{"formula": "BeH2", "sg": "I-42d", "case": "temperature: 300", "xc": "r2SCAN", "lattice thermal conductivity along c at 300 K by the Boltzmann equation in r2SCAN [W/(m K)]": 20.72}
{"formula": "Li3WO3N", "sg": "P63mc", "case": "temperature: 300", "xc": "r2SCAN", "lattice thermal conductivity along c at 300 K by the Boltzmann equation in r2SCAN [W/(m K)]": 17.44}
{"formula": "NaMgVO4", "sg": "Cmcm", "case": "temperature: 300", "xc": "r2SCAN", "lattice thermal conductivity along c at 300 K by the Boltzmann equation in r2SCAN [W/(m K)]": 3.31}
{"formula": "LiBeVO4", "sg": "Cmcm", "case": "temperature: 300", "xc": "r2SCAN", "lattice thermal conductivity along c at 300 K by the Boltzmann equation in r2SCAN [W/(m K)]": 15.05}
{"formula": "Cu2AlRhO4", "sg": "P2/m", "case": "temperature: 300", "xc": "r2SCAN", "lattice thermal conductivity along c at 300 K by the Boltzmann equation in r2SCAN [W/(m K)]": 53.23}
{"formula": "Na2Ge2O5", "sg": "P21/c", "case": "temperature: 300", "xc": "r2SCAN", "lattice thermal conductivity along c at 300 K by the Boltzmann equation in r2SCAN [W/(m K)]": 1.63}
{"formula": "LiGe2As3", "sg": "Cc", "case": "temperature: 300, grain: 50", "xc": "r2SCAN", "lattice thermal conductivity along c at 300 K by the Boltzmann equation in r2SCAN [W/(m K)]": 9.47, "share of the lattice thermal conductivity in r2SCAN at 300 K that is left in grains of 50 nm [%]": 37}
{"formula": "Pb3SnSiS7", "sg": "P63", "case": "temperature: 300", "xc": "r2SCAN", "lattice thermal conductivity along c at 300 K by the Boltzmann equation in r2SCAN [W/(m K)]": 0.74}
{"formula": "TaOI2", "sg": "Pmma", "case": "temperature: 300", "xc": "r²SCAN+rVV10", "lattice thermal conductivity along c at 300 K by the Boltzmann equation in r2SCAN [W/(m K)]": 11.69}
{"formula": "Li2ZnMo2N4", "sg": "R-3m", "case": "temperature: 300", "xc": "r2SCAN", "lattice thermal conductivity along c at 300 K by the Boltzmann equation in r2SCAN [W/(m K)]": 3.06}
{"formula": "Pb3HfSiS7", "sg": "P63", "case": "temperature: 300", "xc": "r²SCAN+rVV10", "lattice thermal conductivity along c at 300 K by the Boltzmann equation in r2SCAN [W/(m K)]": 1.10}
{"formula": "InAl3(BO3)4", "sg": "R32", "case": "temperature: 300", "xc": "r2SCAN", "lattice thermal conductivity along c at 300 K by the Boltzmann equation in r2SCAN [W/(m K)]": 10.61}